Calculated properties

We ran r²SCAN on TiIr₂ (Cmmm) and found that its bulk resistivity times mean free path along the axis where the product is largest is 17.2 ×10⁻¹⁶ Ω m².

When ScHfZrCu (P4mm) is calculated with r²SCAN, the bulk resistivity times mean free path along the axis where the product is largest is 20.8 ×10⁻¹⁶ Ω m².

When Ir₉In₅B₄ (P-62m) is calculated with r²SCAN, the bulk resistivity times mean free path along the axis where the product is largest is 20.4 ×10⁻¹⁶ Ω m².

When Y₂Zn₅Ge (Cmcm) is calculated with r²SCAN, the bulk resistivity times mean free path along the axis where the product is largest is 57.3 ×10⁻¹⁶ Ω m².

When InGa₃Sn₂ (Cmcm) is calculated with r²SCAN, the bulk resistivity times mean free path along the axis where the product is largest is 12.9 ×10⁻¹⁶ Ω m².

When Hf₂ZrAgN (P4/mmm) is calculated with r²SCAN, the bulk resistivity times mean free path along the axis where the product is largest is 15.8 ×10⁻¹⁶ Ω m².

We ran r²SCAN on LaNi₅Si₂ (Immm) and found that its bulk resistivity times mean free path along the axis where the product is largest is 23.9 ×10⁻¹⁶ Ω m².

When Sc2Zr4Al3N3 (C2/c) is calculated with r²SCAN, the bulk resistivity times mean free path along the axis where the product is largest is 48.1 ×10⁻¹⁶ Ω m².

We ran r²SCAN on Sc2Pd8Te (P4/mmm) and found that its bulk resistivity times mean free path along the axis where the product is largest is 28.2 ×10⁻¹⁶ Ω m².

When Ca₃Hg (Pnma) is calculated with r²SCAN, the bulk resistivity times mean free path along the axis where the product is largest is 46.2 ×10⁻¹⁶ Ω m² and the spin polarization of the current is 82 %.

When Fe₄RuIr₅ (P4/mmm) is calculated with r²SCAN, the bulk resistivity times mean free path along the axis where the product is largest is 23.8 ×10⁻¹⁶ Ω m².

We ran r²SCAN on BaAgGe (Imm2) and found that its bulk resistivity times mean free path along the axis where the product is largest is 87.2 ×10⁻¹⁶ Ω m².

When Fe₈Co₂Ge (C2/m) is calculated with r²SCAN, the bulk resistivity times mean free path along the axis where the product is largest is 14.5 ×10⁻¹⁶ Ω m² and the spin polarization of the current is 77 %.

When MnNiAu (Imm2) is calculated with r²SCAN, the bulk resistivity times mean free path along the axis where the product is largest is 39.0 ×10⁻¹⁶ Ω m².

We ran r²SCAN on Y₂PtAg₃ (Pmm2) and found that its bulk resistivity times mean free path along the axis where the product is largest is 20.5 ×10⁻¹⁶ Ω m².

We ran r²SCAN on Pd14SnTe (P4/mmm) and found that its bulk resistivity times mean free path along the axis where the product is largest is 15.1 ×10⁻¹⁶ Ω m².